Simulation summary

HSE06 predicts that nitrogen substituting for oxygen complexed with nitrogen substituting for oxygen in bixbyite Sc2O3 (most stable configuration of each charge state) (remark: the supercell may bias an open shell's anisotropy; it may have changed its form; not checked against measurements) has a ΔEf at +2% biaxial strain in the (001) plane, lowest-energy defect orientation, q = +3, EF = E_VBM of -169 meV.